optB86b-vdW on r2SCAN geometries gives vacancy-mediated migration of Ni in IrAl (No. 221) (substitutional on the Al site, paired with V_Al) (remark: the same calculation in r2SCAN missed its lab check; may not be converged with the cell's size) an activation energy of diffusion at a fixed vacancy concentration of 2.96 eV.
DFT (r2SCAN) predicts that Pt migration by the vacancy mechanism in RuSi (Pm-3m) (on Ru's site, paired with a vacancy of Ru) (remark: this method missed its lab check; may not be converged with the cell's size; an upper bound) has an activation energy of diffusion at a fixed vacancy concentration of 3.64 eV.